Computed values

At the GAM level, the (101) surface of Hf3Si2 in P4/mbm (9.6 Å film) shows a N(E) within ~0.2 eV of EF of 0.782 states/eV per atom.
According to vdW-DF3-opt2, Au2BaInZn in I-4m2, no. 119 has a N(E) within ~0.2 eV of EF of 0.529 states/eV per atom.
At the HSE06 level, the AgHfInPd(110) surface in F-43m, no. 216 (slab thickness = 9.3 Å) shows a N(E) within ~0.2 eV of EF of 0.472 states/eV per atom.
According to rev-vdW-DF2, the Ag8Y(110) surface in I4/mmm, no. 139 (slab thickness = 6.2 Å) has a N(E) within ~0.2 eV of EF of 0.390 states/eV per atom.
According to r2SCAN+SOC, the AuLa3Zn2(110) surface in P4/mmm, no. 123 (slab thickness = 10.5 Å) has a N(E) within ~0.2 eV of EF of 0.795 states/eV per atom.
According to TM, the L10 PtV(101) surface (slab thickness = 19.8 Å) has a N(E) within ~0.2 eV of EF of 0.866 states/eV per atom.
At the HISS level, AuInSc in P63/mmc, no. 194 shows a N(E) within ~0.2 eV of EF of 0.381 states/eV per atom.
At the r2SCAN+D3(BJ)-ATM level, the C2SSeTi4(11-20) surface in P-6m2, no. 187 (slab thickness = 4.8 Å) (remark: doubtful) shows a N(E) within ~0.2 eV of EF of 0.381 states/eV per atom.
According to LDA, the (100) surface of MgAg8In2 in C2/m (14.3 Å film) has a N(E) within ~0.2 eV of EF of 0.353 states/eV per atom.
At the r2SCAN+D3(BJ) level, the Bi2PTi6(10-10) surface in P-62m, no. 189 (slab thickness = 6.3 Å) shows a N(E) within ~0.2 eV of EF of 1.137 states/eV per atom.
At the PBEsol level, the Nb8TaTi2(100) surface in C2/m, no. 12 (slab thickness = 11.6 Å) shows a N(E) within ~0.2 eV of EF of 1.446 states/eV per atom.
At the PBEsol level, the IrTaTi2(110) surface in P4/mmm, no. 123 (slab thickness = 6.5 Å) shows a N(E) within ~0.2 eV of EF of 1.426 states/eV per atom.
At the rev-vdW-DF2 level, the (100) surface of BaAl2Sn2 in P4/nmm (7.6 Å film) (remark: doubtful) shows a N(E) within ~0.2 eV of EF of 0.360 states/eV per atom.
According to r2SCAN+D3(BJ), a two-dimensional crystal of MoReS3Te in Pmn21, no. 31 (4-layer) (remark: doubtful: the differences between the cells may be largely numerical noise or rounding) has a N(E) within ~0.2 eV of EF of 0.596 states/eV per atom.
At the rVV10 level, a two-dimensional crystal of Sn2Te3 in R-3m, no. 166 (3-layer) (remark: doubtful) shows a N(E) within ~0.2 eV of EF of 0.608 states/eV per atom.
At the r²SCAN level, the CoPtZn2(110) surface in Fm-3m, no. 225 (slab thickness = 8.3 Å) shows a N(E) within ~0.2 eV of EF of 0.382 states/eV per atom and a largest local spin magnetic moment μ_spin of 1.849 μB.